DFT results

compound, symmetry, system, theory, result
Co3NiMn4, Im-3m, -, rMS-RPBEl, electronic DOS in a window of about ±0.4 eV centered on the Fermi energy 0.624 states/eV per atom; spin polarisation near the Fermi level 74.82 %; largest single-site spin moment (m_max) 3.218 Bohr magnetons
CaSr3Pd, "Fmm2, No. 42", -, PBEsol, electronic DOS in a window of about ±0.4 eV centered on the Fermi energy 0.721 states/eV per atom
BaCu2P2 (100) surface, "P4/nmm, No. 129", 4.2 Å thick film, PBEsol, workfunction 3.3 eV
Ti2V2AlN3, "P63/mmc, No. 194", -, GFN1-xTB (tight binding), shear modulus (VRH average) 84.66 GPa; VRH-averaged elastic modulus E 214.4 GPa; C11 307.1 GPa; C12 113.7 GPa; C13 85.10 GPa; C33 220.7 GPa
Bi3SbAs4Se4, "Cm, No. 8", -, rev-vdW-DF2, volume 28 Å^3/atom
K2CuNbSe4 (100) surface, "Fddd, No. 70", 7.1 Å thick film, r²SCAN, average distance from each atom to its closest neighbor 2.602 Å; distance between the top and bottom atomic planes of the slab 6.132 Å; min. internuclear distance 2.290 Å
CsSrSbBr6, "P312, No. 149", -, PBEsol, computed min. direct gap 3.126 eV
MnPt4PdAs, "P4/mmm, No. 123", -, PBEsol+DMFT, largest paramagnetic-state d-shell local moment at long times 4.154 Bohr magnetons; maximum instantaneous local moment of a d shell 4.232 Bohr magnetons